Calculated properties

Task: estimate the hybrid DFT (HSE06) result for As_B–As_B in zincblende BAs (ground-state configuration in each charge state) (remark: not checked against measurements).
Answer: lowest principal value of the force dipole tensor at defect charge q = +1, Fermi level at the top of the valence band (positive when it dilates the crystal) 20.9 eV, intermediate principal value of the elastic dipole tensor (positive = expansive) for charge state +1, Fermi level at the VBM 32.3 eV and largest principal value of the elastic dipole tensor in charge state +1 with the Fermi level at the VBM (positive for lattice expansion) 38.1 eV

Q: What does optB86b-vdW on r2SCAN geometries give for vacancy-assisted K migration in titanium aluminum carbide Ti2AlC (P6_3/mmc) (substituting for Al, as a complex with a vacant Al site) (remark: not checked against measurements; a structure wasn't relaxed in its final electronic state)?
A: The binding energy of the solute–vacancy pair (positive values mean binding) is 0.24 eV.

Task: estimate the RPBE//rev-vdW-DF2 result for atomic chlorine on the cobalt/silicon-terminated CoSi(100) surface precovered with oxygen at 10.2 atoms/nm² (A = 1.17 nm²) (remark: the same calculation in rev-vdW-DF2 missed its lab check on clean surfaces; the surface itself rearranges; the layer rearranges into a lower form than its reference; may include a further rebuilding of the surface).
Answer: adsorption energy E_ads (negative = bound) -2.87 eV and change in adsorption energy relative to the clean surface (positive = weaker binding) 0.14 eV

Q: What does hybrid DFT (HSE06) give for N on O's site next to a vacancy of Al in theta-Al2O3 (C2/m) (charge -2, spin 1, on the Al site with 4 O at a mean 1.77 Å and the O site with 3 Al at a mean 1.83 Å, about Cs symmetry, nucleus: Al with 6 O at 1.81 to 2.08 Å, part of the defect, 6.33 Å from the atom with the most spin) (remark: the isotropic part lacks core polarization)?
A: The smallest-magnitude principal component of A(²⁷Al) is -0.07 MHz, the intermediate-magnitude principal component of A(²⁷Al) is -0.07 MHz and the aluminum-27 A-tensor principal value with the largest magnitude is 0.14 MHz.